DFT results

monoclinic InBiF₄ (space group #4) by SevenNet-0 (machine-learned potential) (remark: doubtful: it relaxed to a cell whose proportions differ from the given one's by over 8%) → highest phonon frequency at q = 0 for the cell used in the calculation 419.0 1/cm
tetragonal HfZrGeSiO₈ (space group #82) by AM05 → highest phonon frequency at q = 0 for the cell used in the calculation 836.0 1/cm
orthorhombic HfTiV₂O₈ (space group #71) by MACE-MPA-0 (machine-learned potential) → highest phonon frequency at q = 0 for the cell used in the calculation 728.2 1/cm, energy relative to the composition-weighted average of TiVO₄ and HfVO₄ in their Cmmm forms 6.644 meV atom⁻¹
rhombohedral LaYAl₂O₆ (space group #155) by SevenNet-0 (machine-learned potential) → highest phonon frequency at q = 0 for the cell used in the calculation 728.3 1/cm
cubic ordered Na₀.₂₅Li₀.₇₅F (space group #221) by DFT (PBE) → highest phonon frequency at q = 0 for the cell used in the calculation 442.0 1/cm, energy relative to the composition-weighted average of LiF and NaF in their Fm3̄m forms 64.60 meV atom⁻¹
tetragonal ordered InSb₀.₅As₀.₅ (space group #115) by DFT (PBEsol) → highest phonon frequency at q = 0 for the cell used in the calculation 195.5 1/cm, energy relative to the composition-weighted average of InAs and InSb in their F4̄3m forms 21.21 meV atom⁻¹
Al₄TeSeO₂, freestanding sheet by MACE-MPA-0+D3(BJ) (machine-learned potential) (remark: doubtful: it relaxed to a cell whose proportions differ from the given one's by over 8%) → highest phonon frequency at q = 0 for the cell used in the calculation 580.4 1/cm
orthorhombic GaAl₃PAs₃ (space group #38) by PET-MAD-S 1.6 (machine-learned potential) → highest phonon frequency at q = 0 for the cell used in the calculation 394.4 1/cm